First-principles data

rev-vdW-DF2 predicts that CN/δ-Ni$_{2}$Si(100), Ni-terminated surface (lattice constants c > a > b) (1.05 nm² cell) (remark: not checked against measurements) has a mean formation energy per adsorbate (6.7 per nm², against CH4(g), NH3(g) and H2(g)) of 2.60 eV and a mean formation energy per adsorbate (7.6 per nm², against CH4(g), NH3(g) and H2(g)) of 2.63 eV.

optB88-vdW//rev-vdW-DF2 predicts that Mo adlayer on the Si-terminated t-MoSi$_{2}$(112) surface (1.24 nm² cell) (remark: not checked against measurements; the surface itself rearranges; lies above a mixture of thinner and denser layers in rev-vdW-DF2; may be far too high, as forms that rebuild the surface were set aside) has a mean formation energy per adsorbate (14.5 per nm², against Mo(s)) of 0.63 eV.

RPBE//rev-vdW-DF2 gives the CHC adlayer on the Sc/Si-terminated ScSi(010) surface (c < a < b) (1.16 nm² cell) (remark: not checked against measurements; the surface itself rearranges) a mean formation energy per adsorbate (7.7 per nm², against CH4(g) and H2(g)) of 4.14 eV.

optB88-vdW//rev-vdW-DF2 gives HCOO on Mo(111) (1.2 nm² cell) (remark: the surface itself rearranges; at best metastable in rev-vdW-DF2; a forced packing, past saturation) a mean formation energy per adsorbate (13.3 per nm², against H2O(g), CH4(g) and H2(g)) of 1.29 eV.

optB88-vdW//rev-vdW-DF2 predicts that a C5H5 adsorbate layer on the ruthenium (10$\bar{1}$5) surface (1.69 nm² cell) (remark: not checked against measurements) has a mean formation energy per adsorbate (0.6 per nm², against CH4(g) and H2(g)) of 3.39 eV, a mean formation energy per adsorbate (1.2 per nm², against CH4(g) and H2(g)) of 3.49 eV, a mean formation energy per adsorbate (1.8 per nm², against CH4(g) and H2(g)) of 3.53 eV, a mean formation energy per adsorbate (2.4 per nm², against CH4(g) and H2(g)) of 3.55 eV, a mean formation energy per adsorbate (3.0 per nm², against CH4(g) and H2(g)) of 3.86 eV and a mean formation energy per adsorbate (3.5 per nm², against CH4(g) and H2(g)) of 4.20 eV.

rev-vdW-DF2 predicts that H adlayer on the Si-terminated TaSi$_{2}$(10$\bar{1}$2) surface (1.53 nm² cell) (remark: not checked against measurements; the surface itself rearranges; at best metastable in rev-vdW-DF2) has a mean formation energy per adsorbate (23.6 per nm², against H2(g)) of -0.05 eV.

r²SCAN+rVV10//rev-vdW-DF2 gives NH$_{2}$ on Rh(211) (1.07 nm² cell) (remark: the slab's lower magnetic state isn't used) a mean formation energy per adsorbate (0.9 per nm², against NH3(g) and H2(g)) of -1.08 eV, a mean formation energy per adsorbate (3.7 per nm², against NH3(g) and H2(g)) of -0.91 eV, a mean formation energy per adsorbate (5.6 per nm², against NH3(g) and H2(g)) of -0.77 eV, a mean formation energy per adsorbate (7.5 per nm², against NH3(g) and H2(g)) of -0.64 eV, a mean formation energy per adsorbate (9.4 per nm², against NH3(g) and H2(g)) of -0.49 eV and a mean formation energy per adsorbate (11.2 per nm², against NH3(g) and H2(g)) of -0.33 eV.

rev-vdW-DF2 predicts that an atomic O adlayer on Si-terminated TiSi(210) (b < c < a) (0.97 nm² cell) (remark: not checked against measurements; the surface itself rearranges; may be far too high, as forms that rebuild the surface were set aside; the thin slab's top layer has slid) has a mean formation energy per adsorbate (21.5 per nm², against O2(g)) of -3.68 eV.

RPBE//rev-vdW-DF2 gives Al(CH$_{3}$) on Ir(211) (1.09 nm² cell) (remark: not checked against measurements; a forced packing, past saturation) a mean formation energy per adsorbate (11.9 per nm², against Al(s), CH4(g) and H2(g)) of -0.36 eV and a mean formation energy per adsorbate (12.8 per nm², against Al(s), CH4(g) and H2(g)) of -0.11 eV.

rev-vdW-DF2 gives an adlayer of Me-amd on Si-terminated IrSi(011) (axes b < a < c) (1.57 nm² cell, Me-amd: N,N'-dimethylacetamidinate) (remark: not checked against measurements; a forced packing, past saturation) a mean formation energy per adsorbate (4.4 per nm², against CH4(g), NH3(g) and H2(g)) of 3.58 eV and a mean formation energy per adsorbate (5.1 per nm², against CH4(g), NH3(g) and H2(g)) of 3.97 eV.

rev-vdW-DF2 predicts that adsorbed CN on the Ni/Si-terminated (111) surface of NiSi (1.16 nm² cell) (remark: not checked against measurements) has a mean formation energy per adsorbate (0.9 per nm², against CH4(g), NH3(g) and H2(g)) of 2.06 eV, a mean formation energy per adsorbate (3.5 per nm², against CH4(g), NH3(g) and H2(g)) of 2.20 eV, a mean formation energy per adsorbate (5.2 per nm², against CH4(g), NH3(g) and H2(g)) of 2.28 eV, a mean formation energy per adsorbate (6.0 per nm², against CH4(g), NH3(g) and H2(g)) of 2.40 eV and a mean formation energy per adsorbate (6.9 per nm², against CH4(g), NH3(g) and H2(g)) of 2.50 eV.

rev-vdW-DF2 predicts that O adlayer on the Al-terminated Al$_{3}$Ta(110) surface (1.4 nm² cell) (remark: not checked against measurements; the surface itself rearranges; lies above a mixture of thinner and denser layers in rev-vdW-DF2) has a mean formation energy per adsorbate (12.9 per nm², against O2(g)) of -4.08 eV.

RPBE//rev-vdW-DF2 predicts that N(CH$_{3}$)$_{2}$ adsorbed on Ru/Si-terminated CsCl-type RuSi(110) (0.97 nm² cell) (remark: not checked against measurements; the surface itself rearranges; a forced packing, past saturation) has a mean formation energy per adsorbate (7.2 per nm², against CH4(g), NH3(g) and H2(g)) of 4.45 eV.

rev-vdW-DF2 predicts that atomic N adlayer on Co/Si-terminated CoSi$_{2}$(110) (1.21 nm² cell) (remark: not checked against measurements; lies above a mixture of thinner and denser layers in rev-vdW-DF2) has a mean formation energy per adsorbate (2.5 per nm², against N2(g)) of -0.42 eV.

r²SCAN+rVV10//rev-vdW-DF2 gives CH$_{3}$O* on Si-terminated PtSi(011) (axis setting b < a < c) (1.58 nm² cell) (remark: not checked against measurements; the surface itself rearranges) a mean formation energy per adsorbate (5.7 per nm², against CH4(g), H2O(g) and H2(g)) of -0.47 eV and a mean formation energy per adsorbate (6.3 per nm², against CH4(g), H2O(g) and H2(g)) of -0.33 eV.

rev-vdW-DF2 gives (10$\bar{1}$1)-oriented, nitrogen-terminated epsilon-phase TaN with an atomic bromine overlayer (1.12 nm² cell) (remark: not checked against measurements; the surface itself rearranges) a mean formation energy per adsorbate (8.9 per nm², against Br2(g)) of -1.92 eV and a mean formation energy per adsorbate (10.7 per nm², against Br2(g)) of -1.53 eV.

r²SCAN+rVV10//rev-vdW-DF2 predicts that N-adsorbed RhSi(011) (MnP-type, Si-terminated, axes b < a < c) (1.58 nm² cell) (remark: not checked against measurements; the surface itself rearranges; at best metastable in rev-vdW-DF2; lies above a mixture of thinner and denser layers in rev-vdW-DF2; the program warned about an electronic state) has a mean formation energy per adsorbate (13.3 per nm², against N2(g)) of 0.64 eV.

RPBE//rev-vdW-DF2 gives adsorbed NH on the N/Ti-terminated (100) surface of TiN (1.07 nm² cell) (remark: not checked against measurements; lies above a mixture of thinner and denser layers in rev-vdW-DF2) a mean formation energy per adsorbate (5.6 per nm², against NH3(g) and H2(g)) of 1.08 eV.

r²SCAN+rVV10//rev-vdW-DF2 predicts that the SiH$_{3}$ adsorbate layer on the mixed Si–Ti termination of C54 TiSi$_{2}$(131) (axis convention a < b < c) (1.11 nm² cell) (remark: not checked against measurements) has a mean formation energy per adsorbate (6.3 per nm², against SiH4(g) and H2(g)) of -0.86 eV and a mean formation energy per adsorbate (8.1 per nm², against SiH4(g) and H2(g)) of -0.48 eV.

r²SCAN+rVV10//rev-vdW-DF2 predicts that adsorbed Al(CH$_{3}$) on the Al/Ni-terminated (110) surface of NiAl (0.94 nm² cell) (remark: not checked against measurements; the surface itself rearranges) has a mean formation energy per adsorbate (10.7 per nm², against Al(s), CH4(g) and H2(g)) of 0.16 eV.

rev-vdW-DF2 gives an overlayer of CH$_{3}$CH(CH$_{2}$)CH$_{3}$ on Al-terminated RuAl(100) (1.07 nm² cell) (remark: not checked against measurements) a mean formation energy per adsorbate (0.9 per nm², against CH4(g) and H2(g)) of 1.83 eV, a mean formation energy per adsorbate (1.9 per nm², against CH4(g) and H2(g)) of 1.80 eV, a mean formation energy per adsorbate (2.8 per nm², against CH4(g) and H2(g)) of 1.75 eV, a mean formation energy per adsorbate (3.7 per nm², against CH4(g) and H2(g)) of 1.78 eV, a mean formation energy per adsorbate (4.7 per nm², against CH4(g) and H2(g)) of 2.06 eV and a mean formation energy per adsorbate (5.6 per nm², against CH4(g) and H2(g)) of 2.48 eV.

r²SCAN+rVV10//rev-vdW-DF2 gives NH$_{2}$ overlayer on tetragonal WSi$_{2}$(112) with Si termination (1.24 nm² cell) (remark: not checked against measurements; the surface itself rearranges) a mean formation energy per adsorbate (13.7 per nm², against NH3(g) and H2(g)) of -0.57 eV and a mean formation energy per adsorbate (16.1 per nm², against NH3(g) and H2(g)) of -0.32 eV.

rev-vdW-DF2 gives adsorbed layer of Cl atoms on Ni(111) (0.85 nm² cell) (remark: not checked against measurements) a mean formation energy per adsorbate (9.4 per nm², against Cl2(g)) of -1.84 eV, a mean formation energy per adsorbate (10.6 per nm², against Cl2(g)) of -1.67 eV and a mean formation energy per adsorbate (13.0 per nm², against Cl2(g)) of -1.12 eV.

optB88-vdW//rev-vdW-DF2 predicts that adsorbed CN on the Al-terminated (001) surface of θ-CuAl$_{2}$ (1.46 nm² cell) (remark: not checked against measurements; the surface itself rearranges; at best metastable in rev-vdW-DF2; may be far too high, as forms that rebuild the surface were set aside) has a mean formation energy per adsorbate (10.9 per nm², against CH4(g), NH3(g) and H2(g)) of 2.34 eV and a mean formation energy per adsorbate (12.3 per nm², against CH4(g), NH3(g) and H2(g)) of 2.44 eV.